Mg4Ge3Se5Te2 [No. 160], -3% (0001) biaxial strain
functional: PBEsol
V/N: 21.6 Å^3/atom

antifluorite magnesium germanide
functional: vdW-DF-cx
V/N: 22.2 Å^3/atom

InGaB2N4 [No. 1]
functional: MACE-MPA-0 (machine-learned potential)
V/N: 9.3 Å^3/atom

Nb8Re [No. 139], at 16 GPa
functional: GFN1-xTB (tight binding)
V/N: 16.6 Å^3/atom